DFT results

Compound & Case & Functional & Remark & C_Q(¹⁷O) [MHz] \\
\hline
amorphous InGaZnO4 (cooled at 270 K/ps) & O atom (bonded to 1 In, 1 Ga and 1 Zn at 1.83 to 2.18 Å), defect-free, quenched sample 3 & LAK on r2SCAN geometries & such values missed their lab check; a learned potential made the glass & -4.12 \\